Computed values

With r2SCAN-D4/SMD//B3LYP-D4, we obtain for the aqueous cleavage of the Hf-N bond of HfF3-NHHf(OH)3 (a cluster model of the oxidised surface of a nitride of Hf) by HF with H3O⁺ (3 further explicit waters, etchant at 1 mol/L, its parts already together, a path on which the metal first binds the new group) (remark: this method missed its lab check; the metal has fewer neighbors than in many solids, so may react far more easily than its film; the metal may hold too few waters; ωB97M-V's barriers on metals are below measured ones; forms with a further bridge, which can be much lower, were left out) a free energy of activation ΔG$_{act}$ (25 °C, max. rise from reactants or any prior minimum) of 45.7 kJ mol⁻¹ and a common logarithm of the transition-state theory (TST) rate per bond per second with 1 molar pre-associated etchant at 25 °C of 4.8.
Calculations on the N-C pair (N$_\text{O}$–C$_\text{O}$) in HZO [Pc, no. 7] (polar orthorhombic phase, Hf and Zr in alternate (001) planes, charge +3, at a 4-fold site of O and a 3-fold site of O, C1 symmetry, local vibrational mode: the 3rd highest of 3) with RPBE at r2SCAN's lattice (remark: its lab check passed, but had no case like this; the structure may be metastable in r2SCAN; may lie within the host's longitudinal optical band) yield a mode frequency (harmonic) of 799 cm^-1.
Calculations on a bilayer of BiTeCl (Te-Bi-Cl from the bottom) in AbC BcA stacking (sites lettered from the bottom, anions in capitals) with optB86b-vdW (remark: not checked against measurements) yield an E$_v$ vs. top-surface vacuum level of -6.976 eV and a conduction band edge with respect to the vacuum level above the slab of -5.998 eV.
With PBEsol ΔSCF on r2SCAN+rVV10 geometries, we obtain for a C atom (bonded to 4 C; one of 2 alike) of intact adsorbed 2,2,6,6-tetramethyl-3,5-heptanedione (enol) on hydroxyl-covered monoclinic HfO$_2$($\bar{1}$11) with OH densities of 2.3 nm⁻² (terminal) and 2.3 nm⁻² (bridging) (coverage 0.57 × 10¹⁴ cm⁻²) (remark: not checked against measurements; at best metastable, as a reacted form is lower) a core-level C 1s binding-energy shift (relative to C bonded to 4 C in gaseous Hthd, a mean over 2 such atoms) of -0.07 eV.
Calculations on the gas-phase dissociation YCl2(NEt2) → YCl2 + NEt2 with PBE0-D3(BJ)//ωB97X-D3(BJ) (remark: not checked against measurements) yield a bond dissociation energy at 0 K of 3.67 eV.
Calculations on NH2NH adsorbed on Ir(111) precovered with 2.5 Me-amd per nm² (1.61 nm² cell, Me-amd: N,N'-dimethylacetamidinate) with rev-vdW-DF2 (remark: this method missed its lab check on clean surfaces; the clean surface's cell may differ in width) yield a change in adsorbate binding energy from the clean surface (positive = weakened, negative = strengthened) of 0.56 eV.
With PBEsol ΔSCF on r2SCAN+rVV10 geometries, we obtain for a Zn atom (in C2H5Zn; bonded to C, and to 3 F of the surface) of reacted ZnEt2 (split into C2H5Zn (on F) and C2H5 (on Al)) on AlN(0001) surface with three F atoms per four surface Al atoms (coverage 1.00 × 10¹⁴ cm⁻²) (remark: its lab check passed, but had no case like this; the slab has an unscreened polarization field; the slab's own field lowers the top's lines by roughly 0.55 eV against the substrate's; its calibration, in a metal, may not carry over; other products may be lower) a Zn 2p3/2 BE (vs. E$_{vac}$ of the adsorbate-free surface, one-point calibration to experiment) of 1027.82 eV.
With r2SCAN, we obtain for ruthenium dioxide [P4$_2$/mnm, no. 136] (rutile-type structure, shear on (110) along [001], other stresses relaxed) (remark: run without spin, though a magnetic state lies lower at the highest stress; past the peak, where the crystal may have given way; past the first instability in r2SCAN) an interatomic distance of the most elongated Ru-O neighbor pair at 29.3% applied shear strain of 2.096 angstrom.
With r2SCAN+rVV10, we obtain for the etch step (*Si)SiH3 + *Si-H → *Si-*Si + SiH4(g) (SiH4 leaving, with a neighbour's H; once the site has reacted with 2 H2) on (110) surface of silicon with every outermost atom terminated by a single hydrogen atom (cell area 1.25 nm²) (remark: the saddle covers only part of the step) a ΔZPE for the barrier (transition state minus initial state) of -0.06 eV.
Calculations on missing oxygen atom in amorphous In-W oxide with an In-to-W atomic ratio of 14:1 with DD-PBE0 (remark: a learned potential made the glass; not checked against measurements; only 9 of 24 sites gave a value; in r2SCAN it would probably ionise first at most sites; a larger cell would probably lower r2SCAN's barrier at most sites) yield an inter-site standard deviation of the lowest single-step vacancy migration energy, charge 0 of 0.57 eV.
Calculations on the short-circuited Mo(110)/Pca2_1-ZrO$_2$(001)/Mo(110) heterostructure (8 cation planes thick, bcc Mo strained to fit the film, abrupt single-domain model, polarization counted from cubic fluorite, with 1/2 O removed and 1/2 N added for each outermost cation at its top interface) with PBEsol on r2SCAN+rVV10 geometries (remark: not checked against measurements; such voltages were far off in lab checks, mostly with the wrong sign) yield a built-in potential at zero displacement field (top minus bottom electron barrier) of -0.38 V.
With rev-vdW-DF2, we obtain for an ordered monolayer of the phosphonic acid C7H9O3P (R-PO(OH)2 → RPO3H* + ½ H2, R = benzyl) on bare Pt(111) (3.75 molecules per nm², 1 per cell) (remark: not checked against measurements) a work function of the bare surface of 5.99 eV.
With harmonic transition-state theory on r2SCAN+rVV10//rev-vdW-DF2, we obtain for HCOOH* dissociation to HCO* + OH* on Mo(110) with 2.3 acac/nm² preadsorbed (1.75 nm² cell, acac: acetylacetonate) (remark: the same calculation in rev-vdW-DF2 missed its lab check on clean surfaces' barriers; the layer rearranges into a higher form than its reference, and a lower one may exist; the layer rearranges into a lower form than its reference; the layer has a lower arrangement that the search missed) a lg(k$_{rev}$/s⁻¹) at 300 °C, site-normalised, unit coverages of -5.9.
With ωB97M-V/SMD//B3LYP-D4, we obtain for the aqueous cleavage of the Si-N bond of Si(CH3)2(NH2)-NHSiH3 (a cluster model of SiCN) by OH⁻ with N(CH3)4⁺ (3 further explicit waters, etchant at 1 mol/L, its parts already together, associative path) (remark: this method missed its lab check) a Gibbs energy change ΔG for forming the prereaction complex from the separated reactants at 25 °C of 20.7 kJ mol⁻¹, a relative Gibbs energy of TS1 (Si-O formation, 25 °C, separated reactants taken as zero) of 63.9 kJ mol⁻¹, a relative Gibbs energy of the intermediate adduct (25 °C, separated reactants taken as zero) of 59.3 kJ mol⁻¹, a Gibbs energy of the Si–N cleavage/H-transfer transition state TS2 at 25 °C relative to the reactants at infinite separation of 79.5 kJ mol⁻¹ and a ΔG$_{PC}$ relative to isolated reactants (T = 25 °C) of -24.6 kJ mol⁻¹.
Calculations on the K-B pair (K$_\text{i}$–B$_\text{Si}$) in low quartz (silica) (charge +1, spin 1/2, about C1 symmetry, nucleus: B with 3 O at 1.35 to 1.38 Å, part of the defect, 2.79 Å from the atom with the most spin) with PBEsol on HSE06 geometries yield an isotropic component of the boron-11 hyperfine interaction of -0.56 MHz, an A$_{dip}$(¹¹B) (A∥ = A$_{iso}$ + 2A_dip) of 0.89 MHz, a boron-11 quadrupole coupling constant (QCC) of 2.96 MHz and a Voronoi atomic spin population ρ of 0.000 electrons.
With LDA, we obtain for wurtzite AlN with Fe on 8.33% of the cation sites (stress-free, one quasi-random Al44Fe4N48 cell) (remark: the gap is narrow, which makes responses unsure) a static dielectric constant in the c-plane, strain-clamped of 8.80 and a static k value along c at fixed strain of 10.45.